Calculated properties

CHf₂N₃Ta₂ (P4mm) / HSE / heat of formation -1.3 eV atom⁻¹
c-N₄Zr₃ / GGA-PBEsol / heat of formation -1.7 eV atom⁻¹
Ag2ZnSiS2Se2 (C2) / HSE / heat of formation -0.5 eV atom⁻¹
NTaV₃ (Pm3̄m) / r²SCAN / heat of formation -0.5 eV atom⁻¹
BaZn (Pm-3m) / BEEF-vdW / heat of formation -0.3 eV atom⁻¹
Al₅TaTi₂ (Pmmm) / r²SCAN / heat of formation -0.4 eV atom⁻¹
PdPtSe₄ (P2₁/c) / r²SCAN (remark: doubtful: it includes the strain energy of another functional's geometry) / heat of formation -0.3 eV atom⁻¹
Hf₂S₃SnTe₃ (P3m1) / vdW-DF3-opt2 / heat of formation -0.9 eV atom⁻¹
BaSrIr2Ge6 (Amm2) / SOGGA11 / heat of formation -0.7 eV atom⁻¹
Cd₂MgS₃ (P6₃mc) / GGA-PBEsol / heat of formation -0.9 eV atom⁻¹
Ga4As2PSb (I-4) / PET-OMat-S (machine-learned potential) / heat of formation -0.3 eV atom⁻¹
Mg3Ta2O8 (R-3m) / r²SCAN+rVV10 / heat of formation -3.0 eV atom⁻¹
NiPtRh₁₀ (I4/mmm) / SevenNet-l3i5 (machine-learned potential) / heat of formation 0.0 eV atom⁻¹
AlAsO₄ (Cmmm) / RPA@r²SCAN / heat of formation -2.3 eV atom⁻¹; vs measured: AlAsO4 (P3121): formation enthalpy = -1431.1 kJ/mol (298.15 K)
PbGeAs2 (I-42d) / DFT-LDA / heat of formation 0.1 eV atom⁻¹
AgBr3 (R-3m) / vdW-DF-cx (remark: doubtful: it relaxed to a cell whose proportions differ from the given one's by over 8%) / heat of formation -0.6 eV atom⁻¹